Q: What does r2SCAN+rVV10 give for MoCl5 on Ru(0001) with one hcp-hollow O per four surface Ru atoms in a (2×2) arrangement (coverage 0.99 per nm², intact) (remark: at best metastable, as a reacted form is lower in r2SCAN+rVV10)?
A: The shortest Cl-Ru bond length between adsorbate and surface is 2.43 Å, the shortest Mo-O bond length between adsorbate and surface is 2.06 Å and the maximum change in Mo–Cl bond length upon adsorption is 0.391 Å.